Simulation summary

According to GGA-PBEsol, CdCu2S2SiTe2 (Fmm2, No. 42) has an average volume per atom of 22.7 A^3/atom.

At the LDA level, BaGaPtSr (R3m, No. 160) (remark: doubtful: it relaxed to a cell whose proportions differ from the given one's by over 8%) shows an enthalpy of formation of -0.65 eV/atom.